Calculated properties

Within r2SCAN, Zr3Ta5V16 (P3m1) (ISPIN = 1) is found to have a bulk modulus of 181 GPa. Within r2SCAN, GdIr4Zn (P-6m2) is found to have a bulk modulus of 223 GPa.